## the reaction 2 Ru(Me-amd)2(CO)2(g) + 3 SiH2I2(g) → Ru2Si3(s) + 4 CH3NCCH2(g) + 4 HCN(g) + 4 CO(g) + 9 H2(g) + 3 I2(g), Me-amd: N,N'-dimethylacetamidinate
r2SCAN+rVV10//rev-vdW-DF2 results
remark: this method missed its lab check, putting depositions too far uphill
free energy of reaction, ΔGr, at 400 °C and a partial pressure of 1 bar for each gas: 0.38 eV